DFT results

[DFT (r2SCAN)] FeIn31O48 [R-3]: ρ = 6.99 g/cm³, E_hull (compound itself excluded from the hull) = 7 meV per atom, energy of cohesion = 4.53 eV per atom
[r²SCAN+U] WNbO₅ [P2/m]: ρ = 6.21 g/cm³, E_hull (compound itself excluded from the hull) = 35 meV per atom, DOS at the Fermi level = 0.09 per eV per atom
[DFT (r2SCAN)] BiB₂AsO₆ [P2₁3]: ρ = 5.24 g/cm³, E_hull (compound itself excluded from the hull) = 101 meV per atom, energy of cohesion = 5.33 eV per atom
[r²SCAN+rVV10] Mg₂₇Te₁₇Se₆S₄ [F4̄3m]: ρ = 3.52 g/cm³, E_hull (compound itself excluded from the hull) = 52 meV per atom, energy of cohesion = 3.40 eV per atom
[DFT (r2SCAN)] NiCoSi₂ [Pmn2₁]: ρ = 6.17 g/cm³, E_hull (compound itself excluded from the hull) = 27 meV per atom, energy of cohesion = 5.13 eV per atom, DOS at the Fermi level = 0.27 per eV per atom
[DFT (r2SCAN)] Ba24LaO25 [I4/m]: ρ = 6.04 g/cm³, E_hull (compound itself excluded from the hull) = -1 meV per atom, energy of cohesion = 5.26 eV per atom, DOS at the Fermi level = 0.11 per eV per atom
[DFT (r2SCAN)] zinc-blende GeC [F-43m]: ρ = 5.87 g/cm³, E_hull (compound itself excluded from the hull) = 385 meV per atom, energy of cohesion = 5.36 eV per atom
[DFT (r2SCAN)] CeScSb2 [R-3m]: ρ = 6.02 g/cm³, E_hull (compound itself excluded from the hull) = 24 meV per atom, energy of cohesion = 4.52 eV per atom, DOS at the Fermi level = 0.39 per eV per atom
[DFT (r2SCAN)] SnAl₂MgNa₄O₈ [C2]: ρ = 4.19 g/cm³, energy of cohesion = 4.91 eV per atom
[r²SCAN+rVV10] Al₂Be₃ZnAg₂Te₈ [P1]: ρ = 5.35 g/cm³, E_hull (compound itself excluded from the hull) = 27 meV per atom, energy of cohesion = 3.36 eV per atom
[DFT (r2SCAN)] KPt2Sn [Pmmn]: ρ = 9.28 g/cm³, energy of cohesion = 4.23 eV per atom, DOS at the Fermi level = 0.351 per eV per atom
[r²SCAN+rVV10] Ca2MgCdAs2Te [R3m]: ρ = 4.55 g/cm³, E_hull (compound itself excluded from the hull) = -1 meV per atom, energy of cohesion = 3.54 eV per atom
[r²SCAN+rVV10] PaS₂ [P3̄m1]: ρ = 5.78 g/cm³, E_hull (compound itself excluded from the hull) = 162 meV per atom, energy of cohesion = 6.11 eV per atom
[r²SCAN+rVV10] Sn₄Ru₈Ta₃TiSr₂K [P4/mmm]: ρ = 8.50 g/cm³, E_hull (compound itself excluded from the hull) = 62 meV per atom, energy of cohesion = 5.84 eV per atom, DOS at the Fermi level = 0.20 per eV per atom
[DFT (r2SCAN)] Mg2Al6B2C5 [R-3c]: ρ = 2.84 g/cm³, E_hull (compound itself excluded from the hull) = 166 meV per atom, energy of cohesion = 5.07 eV per atom
[r²SCAN+rVV10] Bi₃SbS₆ [Pm]: ρ = 6.04 g/cm³, E_hull (compound itself excluded from the hull) = 29 meV per atom, energy of cohesion = 3.28 eV per atom
[DFT (r2SCAN)] GaMgYO₄ [Pnma]: ρ = 5.54 g/cm³, E_hull (compound itself excluded from the hull) = 79 meV per atom, energy of cohesion = 5.78 eV per atom
[DFT (r2SCAN)] InTl₃O₆ [Ia3̄]: ρ = 9.48 g/cm³, E_hull (compound itself excluded from the hull) = 0 meV per atom, energy of cohesion = 3.62 eV per atom
[r²SCAN+rVV10] HfAgF₆ [C2/m]: ρ = 4.80 g/cm³, E_hull (compound itself excluded from the hull) = 113 meV per atom, energy of cohesion = 4.86 eV per atom
[DFT (r2SCAN)] MgSe [Pa-3]: ρ = 3.54 g/cm³, E_hull (compound itself excluded from the hull) = 119 meV per atom, energy of cohesion = 3.48 eV per atom [expt.: MgSe (phase not stated): cohesive energy 662 kJ/mol, or 3.43 eV per atom (heats of formation); MgSe (rock salt, Fm-3m): density 4.2 g/cm³]
[r²SCAN+rVV10] InSe₃ [P1]: ρ = 5.05 g/cm³, E_hull (compound itself excluded from the hull) = 63 meV per atom, energy of cohesion = 3.05 eV per atom
[vdW-DF-cx] SiSe [Cmc2₁]: ρ = 3.75 g/cm³, E_hull (compound itself excluded from the hull) = 39 meV per atom
[DFT (r2SCAN)] Sn₂Ti₂HfC₂ [R3̄m]: ρ = 8.14 g/cm³, energy of cohesion = 6.05 eV per atom, DOS at the Fermi level = 0.306 per eV per atom
[r²SCAN+rVV10] Al₃AsS₃ [C222₁]: ρ = 2.72 g/cm³, E_hull (compound itself excluded from the hull) = 39 meV per atom, energy of cohesion = 4.39 eV per atom